Calculated properties

slab model of the orthorhombic Pca21 HfO2 (111) surface (free-standing, 10 cation layers), polar axis c, with 4 H2O taken up on each face and 1 × (H⁺ taken off on the positive face and H⁺ added on the negative face) per 45 Å² cell by r2SCAN+rVV10 (remark: not checked against measurements) -> effective coordination number CN_eff for cation plane 1, starting from the surface with positive polarization charge 6.8, effective coordination number CN_eff for cation plane 2, starting from the surface with positive polarization charge 6.8, effective coordination number CN_eff for cation plane 3, starting from the surface with positive polarization charge 6.8, effective coordination number CN_eff for cation plane 4, starting from the surface with positive polarization charge 6.8, effective coordination number CN_eff for cation plane 5, starting from the surface with positive polarization charge 6.8, effective coordination number CN_eff for cation plane 6, starting from the surface with positive polarization charge 6.8
unsupported (112) nanosheet comprising 8 cationic layers of t-ZrO2 (P42/nmc), indexed on a 3.6 × 3.6 × 5.2 Å cell, in-plane lattice relaxed, with areas as cut, bare by r2SCAN+rVV10 (remark: not checked against measurements; the film left that phase as it relaxed, and what it became depends on the search) -> effective co-ordination number of cation layer 1, counting inwards from each face and averaging the two 5.1
a free-standing (010) film of 10 cation layers cut from θ (C2/m) Al2O3, indexed on a 11.8 × 2.9 × 5.6 Å cell, bare by r2SCAN+rVV10 (remark: not checked against measurements) -> effective co-ordination number of cation layer 1, counting inwards from each face and averaging the two 4.2
vacuum-separated Hf0.5Zr0.5O2 (-111) slab containing 5 cation layers and constructed from the monoclinic structure (space group P21/c), Hf and Zr in alternate planes, with 4 × (O replaced by NH) on each face per 44 Å² cell by r2SCAN+rVV10 (remark: not checked against measurements) -> effective co-ordination number of cation layer 1, counting inwards from each face and averaging the two 5.9, effective co-ordination number of cation layer 2, counting inwards from each face and averaging the two 6.8, effective co-ordination number of cation layer 3, counting inwards from each face and averaging the two 6.7
a free-standing (101) film of 6 cation layers cut from rutile (P42/mnm) GeO2, 2×1 cell, with 2 HF taken up on each face per 46 Å² cell by r2SCAN+rVV10 (remark: not checked against measurements) -> effective co-ordination number of cation layer 1, counting inwards from each face and averaging the two 5.2, effective co-ordination number of cation layer 2, counting inwards from each face and averaging the two 6.0, effective co-ordination number of cation layer 3, counting inwards from each face and averaging the two 6.0